Computed values

Q: What does HSE06 hybrid DFT give for a Si dangling bond (backed by two Si and one O) with added F near the interface of HfO2/nitrided SiO2 on Si(001) (0.4 Å into the Si from interface 4, the lower (001) face of Si against SiO2) (remark: one site in one model; the site was built around H, so may be tight; a lower structure may be missing; not checked against measurements)?
A: The binding energy (positive if bound) relative to interstitial F 6.5 Å into the Si (Fermi level at the VBM of Si) is 2.66 eV, the binding energy (positive if bound) relative to interstitial F 6.5 Å into the Si (Fermi level at mid-gap of Si) is 3.47 eV and the binding energy (positive if bound) relative to interstitial F 6.5 Å into the Si (Fermi level at the CBM of Si) is 3.47 eV.